According to PBE0, Sr3Zr2TiO9 (Cmmm, orthorhombic) has a calculated direct band gap of 5.222 eV. At the AM05 level, Ga3AsSb2 (I-4m2, tetragonal) shows a volume of 27 Å³ per atom. According to MACE-MPA-0 (machine-learned potential), ScCo4Si (P-6m2, hexagonal) has a lowest zone-centre optic mode frequency (negative when imaginary) of 63.38 cm-1. At the PBE level, NbMoRuCo (Pmmm, orthorhombic) (under biaxial strain of -1.2% in the (001) plane) (remark: doubtful) shows a ΔE vs. the undeformed cell of 3.212 meV atom⁻¹. At the PBEsol level, TiSiN2O (Cc, monoclinic) ([001] axis strained uniaxially by +0.5%) shows a lowest zone-centre optic mode frequency (negative when imaginary) of 140.4 cm-1. According to Stillinger-Weber (force field), ZnHgSe2 (P-4m2) has a c44 of 23.32 GPa, a Poisson's ratio (Voigt–Reuss–Hill average) of 0.331, a longitudinal wave speed cL in a polycrystal of 3.546 km s⁻¹, a vt (polycrystal) of 1.781 km s⁻¹ and an elastic Debye temperature θD of 202.6 K. At the PBE level, wurtzite MgO (P63mc, hexagonal) (under biaxial strain of +2.25% in the (0001) plane) shows a ΔE vs. the undeformed cell of 4.648 meV atom⁻¹ and an average in-plane stress (tensile positive) of 1.499 GPa. According to PBE, SrCo3Ni2As3 (Cmcm) has an a of 3.705 Å, a unit cell dimension b of 12.16 Å and a c lattice constant of 11.96 Å. At the PBE+D3(BJ) level, ReAsF (P-6m2, hexagonal) (at 0.5 GPa) shows an electronic DOS in a window of about ±0.2 eV centered on the Fermi energy of 0.690 states/eV per atom. According to PBE0@PBE, matlockite-type SrFCl (P4/nmm, tetragonal) ([100] axis strained uniaxially by -1.5%) has a calculated band gap of 8.1 eV. According to SevenNet-0 (machine-learned potential), B2 NiAl (lattice fixed to that of RuAl) has a longitudinal wave speed cL in a polycrystal of 4.556 km s⁻¹, a vt (polycrystal) of 1.724 km s⁻¹ and an elastic Debye temperature θD of 244.0 K. At the PBE0@PBE level, SiO2 (P6222, hexagonal) shows a calculated band gap of 8.1 eV. When SiO2 (amorphous) is measured, the band gap is 8.8 eV (photoconductivity threshold taken as the gap). At the GW (G0W0@PBE) level, 2H-SiC (P63mc, hexagonal) ([0001] axis strained uniaxially by -1.5%) shows a calculated direct band gap of 4.840 eV. As measured, unstrained SiC (cubic, F-43m) has a smallest direct gap of 6.0 eV (300 K). According to rVV10, Sn4Si4Te9S3 (P1, triclinic) has a volume of 32 Å³ per atom. According to PBEsol, CuMnO2 (P-1, triclinic) (under biaxial strain of -1.2% in the (100) plane) (remark: doubtful) has a harmonic average of the effective mass of holes over crystal directions of 2.206 m₀. At the PBEsol level, Al4PAs2Sb (Pm, monoclinic) (remark: doubtful) shows an effective mass of electrons of 0.28 m₀. According to PBEsol, ZrNb3Si2Ge2 (Pmm2, orthorhombic) (under biaxial strain of +0.8% in the (001) plane) has an a of 3.634 Å, a unit cell dimension b of 7.747 Å, a c lattice constant of 4.732 Å, a crystal density of 7.123 g/cm³, a mean nearest-neighbour (NN) spacing of 2.648 Å and a shortest Nb–neighbor distance in the first coordination shell of 2.628 Å. At the SevenNet-l3i5 (machine-learned potential) level, Pb2TiZrO6 (P4/mmm, tetragonal) shows a VRH shear modulus G of 78.17 GPa, a Young's modulus (Voigt–Reuss–Hill average) of 202.2 GPa, a c11 of 268.9 GPa, a c12 of 126.0 GPa, a c13 of 99.24 GPa and a c33 of 279.1 GPa. Experiment gives PbZr0.5Ti0.5O3 (alloy) a shear modulus of 30 GPa (ceramic, sample possibly porous). At the rSCAN level, a 2D sheet of CuBr shows a VBM depth below vacuum of 5.5 eV. According to PBE, MgLi (R-3m, rhombohedral) has an electronic DOS in a window of about ±0.2 eV centered on the Fermi energy of 0.411 states/eV per atom and a mean Fermi speed of 8.669 10⁵ m/s. At the TPSS level, MgPbPt6O8 (Pm-3, cubic) (remark: doubtful) shows an electronic DOS in a window of about ±0.4 eV centered on the Fermi energy of 0.243 states/eV per atom. At the MS2 level, Ti2N2ClBr (Pmm2, orthorhombic) (remark: doubtful: it includes the strain energy of another functional's geometry) shows a ΔEf of -1.6 eV atom⁻¹. At the PBEsol+D3 level, a 2D sheet of In2Te3 (lattice fixed to that of Sb2Te3) shows a VBM depth below vacuum of 4.9 eV. At the WC level, cubic CaHfO3 (at 6 GPa) (remark: doubtful) shows a harmonic average of the effective mass of holes over crystal directions of 1.253 m₀.